Calculated properties

formula  case  method  remark  ¹¹B isotropic HFCC [MHz]  ¹¹B anisotropic hyperfine constant b (A∥ = a + 2b) [MHz]  CQ(¹¹B) [MHz]  net spin within the atom's Voronoi cell [electrons]
zinc blende BN  substitutional Fe on the B site, charge -1, spin 2, about D2d symmetry, nucleus: B with 4 N at 1.51 to 1.59 Å, 2.59 Å from the atom with the most spin, mean of 4 alike  PBEsol on HSE06 geometries  not a gapped ground state in this method  2.02  1.21  -0.52  0.019